Simulation summary

Task: estimate the PBEsol result for an ordered alloy with Cd on 1 of 8 Al sites in AlN (P63mc) (wurtzite structure, neutral Al7CdN8 cell of symmetry P3m1, in shear on (10-10) along [-12-10], other stresses relaxed) (remark: the magnetic moment jumps along the path).
Answer: true shear stress at a shear strain of 1.4% 1.13 GPa, true shear stress at a shear strain of 3.5% 2.83 GPa, true shear stress at a shear strain of 7% 5.54 GPa, true shear stress at a shear strain of 10.5% 7.98 GPa, true shear stress at a shear strain of 14% 10.4 GPa and true shear stress at a shear strain of 17.5% 12.3 GPa

Q: What does RPBE give for Rh (Fm-3m) (shear plane (111), shear direction [-1-12], remaining stresses zero)?
A: The true shear stress at a shear strain of 21% is 18.3 GPa, the true shear stress at a shear strain of 24.5% is 18.0 GPa and the true shear stress at a shear strain of 28% is 16.8 GPa.

Task: estimate the PBEsol result for LiTaO3 (R3c) (LiNbO3-type, (0001)[2-1-10] shear, other stress components relaxed).
Answer: true shear stress at a shear strain of 15.8% 9.04 GPa and true shear stress at a shear strain of 17.5% 8.42 GPa

Q: What does PBEsol give for WSi2 (I4/mmm) (C11b, (110)[1-11] shear at constant hydrostatic stress σh = 2 GPa (tensile), other σij relaxed, stress and strain referenced to the state under σh alone)?
A: The true shear stress at a shear strain of 21% is 27.3 GPa, the true shear stress at a shear strain of 24.5% is 27.8 GPa and the true shear stress at a shear strain of 28% is 27.0 GPa.

Q: What does PBEsol give for Ge (Fd-3m) (in shear on (110) along [001], other stresses relaxed)?
A: The true shear stress at a shear strain of 1.4% is 0.82 GPa, the true shear stress at a shear strain of 3.5% is 2.05 GPa, the true shear stress at a shear strain of 7% is 4.02 GPa, the true shear stress at a shear strain of 10.5% is 5.81 GPa, the true shear stress at a shear strain of 14% is 7.57 GPa and the true shear stress at a shear strain of 17.5% is 8.91 GPa.

Task: estimate the PBEsol result for InP (F-43m) (shear plane (110), shear direction [001], remaining stresses zero).
Answer: true shear stress at a shear strain of 21% 8.76 GPa, true shear stress at a shear strain of 24.5% 9.86 GPa, true shear stress at a shear strain of 26.2% 10.2 GPa and true shear stress at a shear strain of 26.7% 10.1 GPa

Task: estimate the PBEsol result for CaF2 (Fm-3m) (fluorite-type structure, in shear on (111) along [11-2], other stresses relaxed) (remark: past the first instability in r2SCAN).
Answer: true shear stress at a shear strain of 17.5% 7.65 GPa, true shear stress at a shear strain of 21% 8.51 GPa, true shear stress at a shear strain of 23.2% 8.73 GPa, true shear stress at a shear strain of 24.5% 8.71 GPa, true shear stress at a shear strain of 25.4% 8.51 GPa and true shear stress at a shear strain of 26.2% 8.24 GPa

Task: estimate the RPBE result for an ordered substitutional alloy with O occupying 1/16 of the Si sites in Si (Fd-3m) (charge-neutral Si15O supercell, space group Imm2, sheared along [11-2] on the (111) plane, all other stresses zero) (remark: the cell distorts with no load, and only one orientation of that was followed).
Answer: true shear stress at a shear strain of 1.4% 0.59 GPa, true shear stress at a shear strain of 3.5% 1.42 GPa, true shear stress at a shear strain of 7% 2.71 GPa, true shear stress at a shear strain of 10.5% 3.86 GPa, true shear stress at a shear strain of 14% 4.84 GPa and true shear stress at a shear strain of 17.5% 5.59 GPa

Task: estimate the RPBE result for Ga2O3 (C2/m) (monoclinic β-gallia structure with a > c > b and β = 104°, sheared along [011] on (100), all other stresses zero).
Answer: true shear stress at a shear strain of 19.2% 13.1 GPa

Q: What does r2SCAN give for Ir (Fm-3m) ((111)[11-2] shear superimposed on a constant hydrostatic tensile stress of 2 GPa, other stress components relaxed, stress and strain relative to the hydrostatic state) (remark: past the first instability in r2SCAN)?
A: The true shear stress at a shear strain of 12.2% is 19.0 GPa, the true shear stress at a shear strain of 14% is 19.6 GPa, the true shear stress at a shear strain of 15% is 19.7 GPa and the true shear stress at a shear strain of 17.5% is 19.1 GPa.

Task: estimate the RPBE result for Cu (Fm-3m) ((111)[11-2] shear superimposed on a constant hydrostatic tensile stress of 2 GPa, other stress components relaxed, stress and strain relative to the hydrostatic state).
Answer: true shear stress at a shear strain of 1.4% 0.39 GPa, true shear stress at a shear strain of 3.5% 0.88 GPa, true shear stress at a shear strain of 7% 1.49 GPa, true shear stress at a shear strain of 10.5% 1.80 GPa, true shear stress at a shear strain of 12.2% 1.87 GPa and true shear stress at a shear strain of 14% 1.89 GPa

Q: What does RPBE give for GaN (P63mc) (wurtzite structure, under a constant hydrostatic pressure of 8 GPa, in shear on (0001) along [1-100], other stresses relaxed, stress and strain counted from the hydrostatic state)?
A: The true shear stress at a shear strain of 21% is 15.2 GPa, the true shear stress at a shear strain of 24.5% is 16.7 GPa, the true shear stress at a shear strain of 28% is 17.8 GPa, the true shear stress at a shear strain of 31.5% is 18.4 GPa and the true shear stress at a shear strain of 35% is 18.4 GPa.

Task: estimate the RPBE result for TiN (Fm-3m) (under a constant hydrostatic tension of 2 GPa, in shear on (110) along [1-10], other stresses relaxed, stress and strain counted from the hydrostatic state) (remark: past the first instability in r2SCAN).
Answer: true shear stress at a shear strain of 14% 22.6 GPa, true shear stress at a shear strain of 17.5% 24.0 GPa, true shear stress at a shear strain of 19% 24.1 GPa, true shear stress at a shear strain of 21% 23.9 GPa and true shear stress at a shear strain of 24.5% 23.0 GPa